DFT results

1. LiBF4 (I-4), temperature: 300: PET-MAD, anharmonic (SCPH), static frequency at 300 K, on a structure that the potential relaxed and DFT didn't static frequency of the lowest Γ-point optical phonon at 300 K from SCPH with a machine-learned potential 46 cm⁻¹
2. TlInI2 (Fm-3m, #225), temperature: 300: PET-OMat, anharmonic (SCPH), static frequency at 300 K (on a structure that the potential relaxed and DFT didn't) static frequency of the lowest Γ-point optical phonon at 300 K from SCPH with a machine-learned potential 17 cm⁻¹
3. Cu2ScInO4 (R-3m, #166), temperature: 300: PET-MAD, anharmonic (SCPH), static frequency at 300 K, on a structure that the potential relaxed and DFT didn't static frequency of the lowest Γ-point optical phonon at 300 K from SCPH with a machine-learned potential 45 cm⁻¹